Calculated properties

r2SCAN+rVV10, against HSE06's band edges run on Mg6Pd5HfBr36 [C2], Li_{Mg} finished: defect's deepest level, from the nearer band edge = 0.85 eV, defect's acceptor level, above the valence-band top = 0.85 eV
r²SCAN run on Mn8Pt7B [I4/mmm] finished: largest atomic moment = 3.94 μB, magnetisation = 0.00 T, size of the spin polarisation at Fermi level = 0.00 %, lead of parallel spins over the best other order = -106.6 meV per magnetic atom
DD-r2SCANH with spin-orbit coupling run on Hg3Zn3Se4S2 [C2] finished: excess of the least direct gap over the band gap by DD-r2SCANH = 0.00 eV
r²SCAN run on Cu3Ga2IrO6 [C2/m] finished: bulk modulus = 177 GPa
GGA-PBEsol run on V2GaB2 [Cmmm] finished: magnetic moment = 0.00 μB/atom
a calculation of effective masses (r2SCAN on HSE06's structure, without spin-orbit coupling) run on Be2Si3CN4 [P-4m2] finished: density-of-states mass of the electrons = 0.91 mₑ, density-of-states mass of the holes = 4.85 mₑ, mean hole mass = 0.89 mₑ, electrons' least distance to the next band, among the states near their edge = 0.00 eV, electron mass in the lightest direction = 0.44 mₑ, electron mass in the heaviest direction = 1.56 mₑ
r²SCAN run on silver subfluoride (Ag2F) [P-3m1] finished: density = 8.77 g/cm³, energy above competing phases = -35 meV/atom, cohesive energy = 3.05 eV/atom, states at Fermi level = 0.11 per eV per atom [experiment: density 8.6 g/cm³ (hexagonal)]
r²SCAN run on (021)-oriented ScMoO3 surface [Pnma] finished: surface energy = 1.68 J/m2
r2SCAN+rVV10 run on (102)-oriented AgCdBeAlS4 surface [I-4] finished: surface energy = 0.72 J/m2
r2SCAN+rVV10 run on YCrB4 [Pbam] finished: largest atomic moment = 1.63 μB, magnetisation = 0.00 T, size of the spin polarisation at Fermi level = 0.00 %, lead of parallel spins over the best other order = -219 meV per magnetic atom
r²SCAN run on La6Ni2Bi [Immm] finished: density = 7.01 g/cm³, energy above competing phases = 89 meV/atom, cohesive energy = 4.28 eV/atom, states at Fermi level = 0.98 per eV per atom
r2SCAN+rVV10 run on (0001)-oriented Zn2PdRe2TeO14 surface [P-31c] finished: semilocal ionisation energy = 9.09 eV, semilocal electron affinity = 6.83 eV
HSE06, as a correction to r2SCAN run on RbAu (rubidium auride) [P63/mmc], (10-10) face finished: ionisation energy by HSE06 at the most stable face = 5.16 eV, electron affinity by HSE06 = 1.94 eV
r²SCAN run on GaF3 [R-3c] finished: hole mass in the lightest direction = 7.12 mₑ, hole mass in the heaviest direction = 7.50 mₑ, distance from the holes' edge to the other spin's = 0.00 eV, holes' distance to the next band at their edge = 0.10 eV
r²SCAN run on Bi12HfO20 [P1] finished: formation energy = -1.46 eV/atom
r²SCAN run on Ta4Mo3C8 [I4/mmm] finished: formation energy = -0.13 eV/atom